Crystal	Symmetry	Functional	Result
monoclinic Ca2NbMoO6	#14	r2SCAN+U	calculated least direct gap 2.16 eV
trigonal La3Ga2CrO9	#164	r2SCAN+U	Curie Weiss temperature -26 K
orthorhombic Nb6RhPt5	#71	r2SCAN	electrons per atom (filled shells, Nb 4d) 4.2; band centre from the Fermi level (filled shells, Nb 4d) -2.54 eV; electrons per atom (filled shells, Rh 4d) 8.2; band centre from the Fermi level (filled shells, Rh 4d) -3.03 eV; electrons per atom (filled shells, Pt 5d) 8.8; band centre from the Fermi level (filled shells, Pt 5d) -4.20 eV
baylissite (K2Mg(CO3)2·4H2O)	-	r2SCAN+rVV10	nearest neighbours (H–O) 0.98 Å; nearest neighbours (C–O) 1.28 Å; nearest neighbours (Mg–O) 2.05 Å; nearest neighbours (K–O) 2.68 Å
triclinic C9H11BrN2O3	#2	r2SCAN+rVV10	mean Bader charge (C) 0.52 e; mean Bader charge (H) 0.16 e; mean Bader charge (O) -1.25 e; mean Bader charge (N) -1.30 e; mean Bader charge (Br) -0.04 e
tetragonal Sr2Au4Sn3Sb	#115	r2SCAN	wavelength (dip in reflectance) 460 nm; reflectance (dip in reflectance) 46 %
tetragonal SrTiAsF	#129	r2SCAN	nearest neighbours (Sr–F) 2.48 Å; nearest neighbours (Ti–As) 2.64 Å
monoclinic K2MnVBr6	#14	r2SCAN+U+rVV10	net magnetic moment 0.80 μB/atom